Calculated properties

Compound, Symmetry, System, Method, Electron work function [eV]
tetragonal Mn4Nb5P4, "I4/m, no. 87", "(110) surface plane, terminated by Mn over Mn", r2SCAN, 3.55
Zr6CN3, R3, "(10-10) surface, ending in Zr6CN3 over Zr6CN3", r2SCAN, 3.28
monoclinic Sc6Sb5Se, "C2/m, no. 12", "(10-1) surface plane, terminated by Sc6Sb5Se over Sc6Sb5Se", r2SCAN, 3.96
V6O13, C2/m, "(20-1) surface, ending in half a plane of O over V", r2SCAN, 5.20
hexagonal GaFe3Zr3Ge2, "P-62m, no. 189", "(0001) surface plane, terminated by Zr3Ga over Fe3Ge2", r2SCAN, 3.87
cubic Y4Ge3, "I-43d, no. 220", "(211) surface plane, terminated by Y over Ge", r2SCAN, 2.79
cubic TaTi7N8, "Fm-3m, no. 225", "(110) surface plane, terminated by Ti3TaN4 over Ti4N4", r2SCAN, 3.27
Ca3Au3In, Pnma, "(101) surface, ending in 2 Au over Au", r2SCAN, 3.45